* tetragonal Li2SrTe2 (space group I4/mmm): DFT-r2SCAN (remark: doubtful) direction-averaged hole mass m_h (harmonic mean) 0.619 m_0